First-principles data

Task: estimate the r2SCAN with independent particles and HSE06's gap, at long wavelengths result for KLaBe4N4 (P4/nbm) (gap: HSE06, wavelength: 589, thickness: 500).
Answer: zero-frequency IPA refractive index n(0) 2.10 and independent-particle birefringence Δn in the long-wavelength limit 0.015